Calculated properties

Task: estimate the harmonic transition-state theory on RPBE//rev-vdW-DF2 result for the reaction CH3CH2CHCH2* → CH3CHCHCH2* + H* on Rh(100).
Answer: log10 of the forward rate constant in s⁻¹ (200 °C) 11.3, log10 of the forward rate constant in s⁻¹ (300 °C) 11.5, log10 of the forward rate constant in s⁻¹ (400 °C) 11.8, log10 of the backward rate constant in s⁻¹ (300 °C, per site at unit coverages) 7.4 and log10 of the reaction probability per collision from the gas (300 °C) -3.0

Q: What does G0W0@ωB97X-D3(BJ)//ωB97X-D3(BJ) give for gaseous [GaF3]2 (name: gallium trifluoride dimer) (remark: not checked against measurements)?
A: The binding energy of occupied level 14 (counted from the highest, with levels of like energy grouped) is 38.7 eV.

Q: What does HSE give for interstitial O at the Σ9 (221)[1-10] symmetric tilt grain boundary in diamond-cubic Si (charge 0, one solute atom per 1.33 nm²) (remark: not checked against measurements)?
A: The segregation energy from an interstitial site in bulk Si (negative if bound) (most stable site) is -0.50 eV.

Task: estimate the LAK on r2SCAN geometries result for an O atom (bonded to 2 In and 2 Zn; 3.50 Å from the defect) at an O vacancy holding two H (charge +2; as one H on metal and a hydroxyl; the missing O was bonded to 1 In and 2 Zn; nearest metals Zn at 1.7 Å, In at 2.1 Å, Zn at 2.5 Å, In at 3.4 Å and In at 3.5 Å) in non-crystalline In-Zn oxide of metal composition In:Zn = 2:1 (remark: such values missed their lab check; a learned potential made the glass).
Answer: quadrupole coupling C_Q of ¹⁷O -2.97 MHz

Task: estimate the r2SCAN molecular dynamics result for one impact of a neutral 25 eV F atom on free monolayer of h-BN (incident along the normal, aimed at a point 0.1 Å from the highest B atom, on a line that passes 0.10 Å from B at the top and 1.38 Å from N at the top, slab at 0 K) (remark: not checked against measurements; one trajectory, not a mean).
Answer: energy along the normal that the reflected F lacks to escape 0.73 eV and lateral kinetic energy of the reflected F (as it comes clear) 0.56 eV

Task: estimate the r²SCAN result for the nitrogen-sulfur pair (N_{O}–S_{O}) in wurtzite zinc oxide (P63mc, No. 186) (lowest-energy structure taken separately for each charge) (remark: not checked against measurements).
Answer: relaxation volume (charge +1, Fermi level at the valence band top) 14.5 Å³, relaxation volume (charge +1, Fermi level at the conduction band bottom) 16.1 Å³, slope of the formation energy with tensile biaxial strain in the (001) plane (charge +1, Fermi level at the valence band top) -61 meV/%, slope of the formation energy with tensile strain under uniaxial stress along [100] (charge +1, Fermi level at the valence band top, minimum over orientations) -80 meV/% and slope of the formation energy with tensile strain under uniaxial stress along [100] (charge +1, Fermi level at the valence band top, maximum over orientations) 72 meV/%

Q: What does GGA-PBEsol give for the band of the rock of CH3 bonded to C (mixed with the skeletal bend at N bonded to two C and Hf; the 7th highest in wavenumber of 7 such; one mode per cell) at the reacting site after the step O-H* + Hf(NEt2)4 → O-Hf(NEt2)3* + HNEt2 on alpha-cristobalite SiO2 (101) surface carrying 4.9 × 10¹⁴ single silanols/cm² (1.6 nm² surface cell) (remark: not checked against measurements; the product may have lower forms; less sure, as it couples to atoms that were held)?
A: The infrared intensity (per cell, field normal to the surface) is 0.1 km/mol.

Q: What does CCSD(T)//ωB97X-D3(BJ) give for the gas-phase dissociative electron attachment e⁻ + YCl3(NHMe2) → YCl2(NHMe2)⁻ + Cl (remark: not checked against measurements)?
A: The thermochemical threshold energy at 0 K is 4.85 eV.